DFT results

Calculations on Cd7S6Se2Zn [P3m1] with HSEsol yield a calculated band gap of 1.62 eV.